First-principles data

1. SnW3O9 (P6/mmm): DFT (r2SCAN) reflectance contrast between polarisations at 555 nm 67 points
2. cubic Ti₄ON₃ (Pm3̄m): DFT (r2SCAN) reflectance contrast between polarisations at 555 nm 0 points
3. CaY3Te3I2 (P3m1): r2SCAN+rVV10 reflectance contrast between polarisations at 555 nm 3 points
4. Sr3LaNi4H12 (Im-3m): DFT (r2SCAN) reflectance contrast between polarisations at 555 nm 0 points